Task: estimate the LAK + Boltzmann transport with a constant mean free path result for fcc Ca [Fm-3m] (r2SCAN structure) (remark: not checked against measurements).
Answer: transverse orbital magnetoresistance Δρ/ρ (averaged over three axes, with field times mean free path at 100 T nm) 1.5 %, transverse orbital magnetoresistance Δρ/ρ (averaged over three axes, with field times mean free path at 1000 T nm) 45 %, longitudinal orbital magnetoresistance Δρ/ρ (averaged over three axes, with field times mean free path at 100 T nm) 1.2 % and longitudinal orbital magnetoresistance Δρ/ρ (averaged over three axes, with field times mean free path at 1000 T nm) 34 %